Simulation summary

AuRh₂Ta (P4/mmm) was studied in r²SCAN (remark: metallic, and in good metals electrons carry most of the heat), where its bulk/shear modulus ratio equals 2.12, its P-wave velocity V_P equals 5.15 km s⁻¹, its transverse elastic wave velocity v_t equals 2.77 km s⁻¹, its Debye velocity equals 3.09 km s⁻¹, its Debye temperature θ_D equals 371 K and its minimum lattice thermal conductivity equals 0.97 W/m-K.

TlV(SO4)2 (R-3) was studied in r2SCAN+U, where its electric field gradient (EFG) V_zz at sulfur nuclei equals -2.78 ×10²¹ V/m², its sulfur electric field gradient (EFG) asymmetry parameter equals 0.00, its magnitude of e²qQ/h at the S site equals 4.66 MHz and its highest nuclear quadrupole resonance frequency of sulfur equals 2.33 MHz.